r2SCAN+rVV10 gives a free-standing (011) film of 12 cation layers cut from monoclinic (P21/c) HfO2 (bare) (remark: not checked against measurements) a surface stress σ<sub>s</sub> parallel to the 5.09 Å side of the cell (+ tensile, − compressive) of -1.64 N/m, an in-plane surface stress normal to the 5.09 Å lattice vector (positive = tensile) of 2.11 N/m and an absolute off-diagonal component of the surface stress tensor, with one axis along the 5.09 Å cell edge of 0.29 N/m.